DFT (r2SCAN) predicts that CaPtWO6 in P312, #149 (in the SrPtWO6 lattice) (remark: without LO-TO splitting) has a highest phonon wavenumber at q = 0 (without LO–TO splitting) of 740 cm⁻¹. G0W0+BSE gives wolframite-type gallium tantalate (+2.4% (001) biaxial strain, out-of-plane dimension fixed) (remark: doubtful: the k-points may have missed a band edge, or a crossing of bands) a binding energy of the lowest zero-momentum exciton of 0.551 eV. hybrid DFT (HSE06) predicts that Rb4PdPtSe4 in C2/m, #12 (remark: doubtful: it includes the strain energy of another functional's geometry) has a mixing energy relative to Rb2PdSe2 and Rb2PtSe2 in the Immm structure of 1.818 meV per atom. HSE06+D3(BJ) predicts that TiZrSnS6 in Cm, #8 (biaxial ε∥ = +1.6%, (001) plane) has a calculated bandgap energy of 1.14 eV. hybrid DFT (HSE06) predicts that Ge3Si2 in Imm2, #44 has a calculated minimum direct energy gap of 0.902 eV. r²SCAN+SOC gives W2IrCo in P4/mmm, #123 a near-Fermi-level density of states (DOS, window half-width ≈ 0.2 eV) of 0.555 states/eV per atom and an average band velocity magnitude at EF of 5.259 10⁵ m/s. DFT (PBEsol) predicts that Ca4La4IrRu in I4/mmm, #139 (biaxial ε∥ = +1%, (001) plane) has a near-Fermi-level density of states (DOS, window half-width ≈ 0.2 eV) of 0.866 states/eV per atom, a strain-induced change in total energy of 1.656 meV per atom and an average in-plane stress (tensile positive) of 0.859 GPa. WC gives GaB2P3 in P3m1, #156 a cell volume per atom of 14.3 Å^3/atom.